r²SCAN predicts that Ba2ScNbS6 (R-3m, #166) has a conduction-band effective mass of 0.30 mₑ.
r2SCAN+U gives Ac3Al2VO9 (P-3m1, #164) a conduction-band effective mass of 9.40 mₑ.
r2SCAN+rVV10 predicts that SrEuAuSb (F-43m, #216) has a conduction-band effective mass of 0.15 mₑ.
r²SCAN gives NaIn(SeO4)2 (C2/m, #12) a conduction-band effective mass of 0.52 mₑ.
r2SCAN+rVV10 gives TlPbTeI (R3m, #160) a conduction-band effective mass of 0.45 mₑ.
r²SCAN gives InIrSe3 (C2/m, #12) a conduction-band effective mass of 0.30 mₑ.
r2SCAN+rVV10 predicts that Bi2OS2 (C2/m) has a conduction-band effective mass of 0.32 mₑ.
r2SCAN+rVV10 gives C2H12O4S (P2_1/c, #14) a conduction-band effective mass of 3.90 mₑ.
r²SCAN predicts that SrCaHfTiO6 (F-43m) has a conduction-band effective mass of 0.76 mₑ.
r2SCAN+U+rVV10 gives Cr3TeBr7 (P3m1, #156) a conduction-band effective mass of 1.70 mₑ.
r2SCAN+rVV10 gives C10H9Cl4N3Pt (P2_1/m, #11) a conduction-band effective mass of 0.69 mₑ.
r2SCAN+rVV10 gives CsBa2PaS5 (Immm, #71) a conduction-band effective mass of 4.80 mₑ.
r2SCAN+rVV10 gives PdC10N2H8Cl4 (P-1, #2) a conduction-band effective mass of 10.00 mₑ.
r2SCAN+rVV10 predicts that TiP2O6F2 (P-3m1, #164) has a conduction-band effective mass of 1.70 mₑ.
r2SCAN+rVV10 predicts that Ca3La2UP6 (C2/m) has a conduction-band effective mass of 7.90 mₑ.
r2SCAN+rVV10 predicts that cubic SrCl2 has a conduction-band effective mass of 0.63 mₑ.
r²SCAN predicts that FrLiF2 (C2/c, #15) has a conduction-band effective mass of 0.42 mₑ.
r2SCAN+U predicts that TlMnF4·H2O (C2/c, #15) has a conduction-band effective mass of 3.70 mₑ.
r2SCAN+rVV10 predicts that HfGeBr6 (C2/m, #12) has a conduction-band effective mass of 0.80 mₑ.
r2SCAN+U gives CaMgMnF6 (P-31c, #163) a conduction-band effective mass of 0.58 mₑ.
r²SCAN predicts that Na3LiZn2H8 (P-3m1, #164) has a conduction-band effective mass of 0.57 mₑ.
r2SCAN+rVV10 gives CsKAgP (P21/m) a conduction-band effective mass of 0.39 mₑ.
r2SCAN+U+rVV10 predicts that Fr2NiO2 (I4/mmm, #139) has a conduction-band effective mass of 22.00 mₑ.
r2SCAN+rVV10 predicts that (C6H10O4N2)Cl2 (P-1) has a conduction-band effective mass of 3.00 mₑ.